Simulation summary

Q: What does ωB97X-D3(BJ) give for gas-phase ligand exchange between TiH3F and AlH3 to form TiH4 and AlH2F?
A: The length of the reacting Ti–F bond in the first reactant is 1.74 Å, the Mayer bond order of the reacting Ti-F bond in the first reactant is 1.00, the Hirshfeld partial charge on the Ti atom of the first reactant is 0.62 e, the bond distance d(Al–H) (reactant 2, reacting bond) is 1.59 Å, the Mayer bond order in reactant 2 of the Al–H bond involved in the reaction is 0.95 and the Hirshfeld charge of the aluminum atom in the second reactant is 0.49 e.